Computed values

We ran r²SCAN on the point defect Ge_Ga in ZnGaNO (Pca2_1) (1/8 substitution) and found that its unit cell dimension a is 5.571 Å, its cell parameter along the b axis is 6.433 Å, its lattice constant c is 5.223 Å, its average distance from the dopant site to its 4 nearest neighbors is 1.860 Å and its atomic volume change ΔΩ/Ω0 is 0.862 %.

When Mn substituting for Ge (site 1 of 2) in Ge (P43212) (1 in 48) is calculated with r²SCAN, the unit cell dimension a is 5.958 Å, the lattice constant c is 7.102 Å, the average distance from the dopant site to its 4 nearest neighbors is 2.517 Å and the atomic volume change ΔΩ/Ω0 is 0.124 %.